compound	space group	case	theory	remark	result
HgZnSSe	P3m1	+0.8% biaxial strain in the (0001) plane	PET-MAD-S 1.6 (machine-learned potential)	without LO-TO splitting	highest-frequency Γ mode without LO–TO splitting 303 1/cm
Na₆ZnGe₂	C2/m, monoclinic	using the Na₆ZnSn₂ cell parameters	optB88-vdW	-	DOS within ~0.2 eV of EF 0.093 states/eV per atom